{"formula": "hafnium palladium selenide (HfPdSe₄)", "sg": "#10", "xc": "LAK", "calculated VBM–CBM gap [eV]": 0.00}